* NaPb2BiCl8 (P2/m): r²SCAN+rVV10 nearest neighbours (Bi–Cl) 2.71 Å, nearest neighbours (Na–Cl) 2.78 Å, nearest neighbours (Pb–Cl) 2.79 Å